Computed values

| compound | symmetry | functional | result |
|---|---|---|---|
| chalcopyrite BeSiP₂ | - | the study of doping limits (r2SCAN, against HSE06's band edges) | n-type dopability limit below the conduction-band minimum (CBM) -0.36 eV; p-type doping limit above the VBM 0.00 eV |
| sodium lead iodide (Na₂Pb₃I₈) | C2/m | r2SCAN+rVV10 | net magnetization 0.00 Bohr magnetons per atom |
| intermetallic LaPd₄Au₂ | I4/mmm | r²SCAN | net magnetization 0.00 Bohr magnetons per atom |
| Ta₅Si₃B(213̄0) slab | P6₃/mcm | r²SCAN | work function φ 4.57 eV |